Simulation summary

Task: estimate the r2SCAN meta-GGA result for the (010) surface of Nb7O8 (Cmmm).
Answer: E_surf 0.62 J/m^2

Task: estimate the the study of doping limits (r2SCAN, against HSE06's band edges) result for rhombohedral CsDyTe2 (No. 166).
Answer: E_F − E_V at the p-type doping limit -0.53 eV and E_CBM − E_pin for n-type doping -0.78 eV